1. Ca₂Bi₂O₅ in P1̄: r2SCAN meta-GGA ε∞ (r2SCAN) 4.44
2. orthorhombic CaSnO₃: G0W0 from r2SCAN calculated difference between the direct and fundamental G0W0 band gaps without excitonic effects 0.11 eV
3. NbSn(210) in Pnma: r2SCAN meta-GGA surface formation energy 0.90 J/m2
4. Ti3VMo in C2/m, (11-2) surface: r2SCAN meta-GGA surface formation energy 2.23 J/m2
5. BaSrNiWO6 in F-43m: r2SCAN+U K0 150 GPa
6. SmRh₃Si₂ in P6/mmm: r2SCAN meta-GGA (remark: 4f moments left out) magnetic moment per atom 0.00 μ_B/atom
7. Fe₃Al₂Si₄ in Cmcm: r2SCAN meta-GGA crystallographic density Dx 5.06 g/cc, formation energy with respect to competing phases 26 meV per atom, cohesive energy per atom 4.68 eV per atom, DOS at EF 0.17 per eV per atom
8. pseudowollastonite-type SrGeO₃, Znᵢ center: the study of a defect (r2SCAN, against HSE06's band edges) defect formation enthalpy at mid-gap EF under the growth conditions most favourable to the defect 0.11 eV, interstitial formation energy at mid-gap (elemental reference) -0.46 eV
9. HfTiAl in P6₃/mmc: DFT (PBEsol) ΔHf -0.23 eV per atom
10. Fe2TeO6 in P42/mnm: r2SCAN meta-GGA elongation of the equilibrium crystal habit 1.37, equilibrium morphology flatness 1, weighted surface energy of the Wulff shape 1.15 J/m2, formation energy of a 5 nm nanoparticle -1.326 eV per atom, sphericity of the equilibrium crystal shape 0.93
11. RbHgI3 in P21/c, neutral I vacancy: r2SCAN+rVV10 change in total cell magnetization due to one vacancy 1 μB
12. Ba₈Sr₇Bi₈In₈TiO₄₈(11̄1) in P1: r2SCAN meta-GGA surface formation energy 0.92 J/m2
13. InSbO₄ in P2₁/c, spin polarisation off: r2SCAN meta-GGA volume per atom 12.2 Å3/atom
14. NaSmO₂ in R3̄m: HSE06 hybrid DFT (remark: 4f levels left out) calculated bandgap energy 5.68 eV
15. SrIn₂Bi₂ in P6₃/mmc: DFT (PBEsol) modulus of elasticity in shear 18 GPa, Young's modulus of elasticity 45 GPa
16. MgSnO₃(101̄0) in R32: r2SCAN meta-GGA surface formation energy 1.66 J/m2